O₂ interstitial in melt-quenched amorphous InGaZnO₄ (quench rate: 3 K/ps), at a site beside a void where it rests at charge 0 as a triplet O2 molecule, with O bonded to Zn at 2.25 Å, and O bonded to In at 2.52 Å
functional: HISS
remark: a learned potential made the glass; not checked against measurements, and a related check on crystals missed; one site in one model
transition level below conduction band (0/-2): 1.19 eV
transition level below conduction band (0/-1): 1.46 eV
transition level below conduction band (-1/-2): 0.92 eV